tetragonal (P42/nmc) HfO2 with Si on 6.25% of the cation sites, clamped to the polar phase's (001) plane at -1% biaxial strain, in its own lowest orientation, one quasi-random Hf30Si2O64 cell | r²SCAN+rVV10 (remark: the tetragonal cell is distorted, and is tetragonal only on average) | Q_Bader(Si), mean: 3.32 e | Q_Bader(Hf), mean: 2.73 e | Q_Bader(O), mean: -1.38 e